Computed values

Task: estimate the r²SCAN+rVV10 result for a Mn atom occupying a Mo lattice site in wolframite-type zinc molybdate (1 in 4).
Answer: net magnetic moment of the simulation cell (spin only) 1 Bohr magnetons and largest local spin magnetic moment μ_spin 1.144 Bohr magnetons

Task: estimate the DFT-LDA result for Pt substituting for Co (site 1 of 3) in Sc6IrCo5 (C2/m) (1 in 15) (remark: doubtful: the smearing may have much effect on the result).
Answer: net magnetic moment of the simulation cell (spin only) 0.018 Bohr magnetons and largest local spin magnetic moment μ_spin 0.004 Bohr magnetons